First-principles data

B2Al5As4Bi3 (space group R3m), under 2 GPa by DFT-PBEsol => D(E) averaged from about 0.4 eV below to about 0.4 eV above EF 0.159 states/eV per atom
AgInSe2 (space group P42/m), -0.5% uniaxial strain along [100] by DFT-PBEsol => average electron effective mass 0.40 m₀